Within r²SCAN, tetragonal Ag₂CdGeS₄ in I4̄, #82 (biaxially strained by +2.25% in the (001) plane) is found to have a lowest optical phonon at the zone centre (negative if imaginary) of 25.83 cm⁻¹.
wurtzite cadmium telluride in P6₃mc, #186 (uniaxial strain ε = -1% along [0001]) was studied in HSE, where its lattice constant a equals 4.650 Å, its lattice constant c equals 7.522 Å, its density equals 5.659 g/cm³, its mean distance to the nearest neighbour equals 2.837 Å, its shortest distance from Te to its first shell of neighbours equals 2.837 Å and its longest distance from Te to its first shell of neighbours equals 2.839 Å. As measured, unstrained CdTe (wurtzite, P63mc) has a = 4.57, c = 7.47 Å (298 K) and a density of 5.9 g/cm³ (300 K).
Within PET-OMat-S (machine-learned potential), tetragonal Cu₂TlAlSe₄ in I4̄2m, #121 (remark: without LO-TO splitting) is found to have a top optical phonon of 351 cm-1.
rhombohedral In₅N₄P in R3m, #160 (uniaxial strain ε = -2.25% along [0001]) was studied in r²SCAN+D4, where its density of states within about 0.2 eV of the Fermi level equals 0.065 states/eV per atom, its energy relative to the unstrained cell equals 5.023 meV/atom and its uniaxial stress, positive in tension equals -4.048 GPa.
Within GGA-PBEsol, monoclinic CsHSe in P2₁/m, #11 is found to have a volume of 32 Å³/atom.
Within GGA-PBEsol, tetragonal Au₅In in P4/mmm, #123 is found to have a density of states within about 0.2 eV of the Fermi level of 0.340 states/eV per atom, a Drude plasma energy (mean over directions) of 7.447 eV, a Drude plasma energy (in the basal plane) of 7.733 eV, a Drude plasma energy (along c) of 6.841 eV, a resistivity times mean free path, ρλ (mean over directions) of 9.875 10⁻¹⁶ Ω m² and a resistivity times mean free path, ρλ (in the basal plane) of 9.339 10⁻¹⁶ Ω m².
monoclinic ordered TiPtS₁.₅Se₂.₅ in Pm, #6 (uniaxial strain ε = +0.75% along [001]) was studied in rVV10, where its lowest optical phonon at the zone centre (negative if imaginary) equals -72.83 cm⁻¹.
GaB3N2As2 in Imm2 was studied in r²SCAN+D3(BJ) (remark: doubtful), where its hole mass (harmonic mean over directions) equals 0.360 m_e.
Within r²SCAN+D3(BJ)-ATM, monoclinic Sr₃Al₂P₄ in C2/c, #15 (remark: doubtful: it includes the strain energy of another functional's geometry) is found to have an energy of formation of -1.2 eV/atom.
monoclinic ordered Hf₀.₅Zr₀.₅V₅ in C2/m, #12 was studied in PBEsol+DMFT, where its largest lasting moment of a d shell in the paramagnet equals 0.816 μB, its largest instantaneous moment of a d shell equals 2.061 μB and its mass enhancement of the quasiparticles equals 1.469.
monoclinic TiNbC in Cm, #8 was studied in BLYP, where its volume equals 14 Å³/atom.
Within MACE-MPA-0 (machine-learned potential), trigonal Nb₄Ti₃Mo₂ in P3̄m1, #164 is found to have a lowest optical phonon at the zone centre (negative if imaginary) of 89.06 cm⁻¹.
rhombohedral Pd₃S₂ in R32, #155 was studied in GGA-PBEsol, where its energy of formation equals -0.3 eV/atom.
Within PBEsol+U, SrMg2Zr2O7 in Imm2 is found to have a calculated smallest direct gap of 3.695 eV.
tetragonal SrAg₂S₂ in I4₁/amd, #141 was studied in HSE, where its calculated smallest direct gap equals 3.104 eV.
Within MN15, orthorhombic ordered AlAs₀.₈Sb₀.₂ in Imm2, #44 (using the Ga₅As₄Sb cell parameters) is found to have a calculated band gap of 2.8 eV.